Simulation summary

Al2SSe2 (Cc), -0.5% uniaxial strain along [001] by r2SCAN meta-GGA → mean electron effective mass 0.27 m_e
CuAg3V4O12 (#71), ε_biax = -1.5% in the (001) plane by PBEsol+DMFT → largest lasting moment of a d shell in the paramagnet 0.737 μB, largest instantaneous moment of a d shell 1.523 μB, mass enhancement of the quasiparticles 2.364
In6AsP5 (#157) by HSE06 hybrid DFT → theoretical band gap 1.3 eV
CoPtNi2Si4 (I4mm), +1.2% biaxial strain in the (001) plane by MACE-MPA-0 (machine-learned potential) → energy relative to the unstrained cell 2.128 meV/atom, mean in-plane stress, positive in tension 2.200 GPa